DFT results

KAgF₃ (Pnma)
functional: r²SCAN
distance to the convex hull: 0.0 meV atom⁻¹
crystal density: 4.21 g cm⁻³

C₁₈H₁₇ClO₂S (P-1)
functional: r²SCAN+rVV10
average Bader charge of C: 0.03 e
average Bader charge of H: 0.05 e
average Bader charge of O: -1.25 e
average Bader charge of S: 1.38 e
average Bader charge of Cl: -0.26 e